Compound & Case & Theory & Mean 2D Young's modulus [N/m] \\
\hline
hafnium tin sulfide Hf3SnS8 & two-dimensional structure & GGA-PBE & 64.85 \\
hafnium selenide HfSe2 & two-dimensional structure & GGA-PBE & 66.72 \\